Calculated properties

crystal & system & functional & remark & result \\
\hline
(110) 180° domain wall in orthorhombic Pca21 HfO$_2$ & a twin that exchanges a and b, by the operation (b,-a,-c) & PBEsol & not checked against measurements & change in polarization across the wall, with oxygen staying in its cation tetrahedron 108.7 μC/cm² \\
(010) 180° domain wall in orthorhombic Pca21 Hf$_{0.5}$Zr$_{0.5}$O$_2$ & with the tetragonal pattern reversed and the polar layers in register, which is locally Pbca, cations ordered in planes that alternate along c, at -3% biaxial strain across the polar axis & r²SCAN & not checked against measurements & polarization change across the domain wall, with oxygen crossing the cation plane 131.4 μC/cm² \\